First-principles data

SrPb2F6 in Immm, (001) surface, 12.4 Å film by HSE06 → VBM depth below vacuum 7.11 eV
Pb6TeSe3Br4 in P1 by optPBE-vdW → conduction-band effective mass 0.29 mₑ
Y-Sn compound Y₃Sn₇ in Cmmm, (100) surface plane, thickness t = 6.5 Å by HSE06 → theoretical band gap 0.00 eV
MnCdAl₄O₈ (manganese cadmium aluminum oxide) in F4̄3m by HSE06 → theoretical band gap 3.94 eV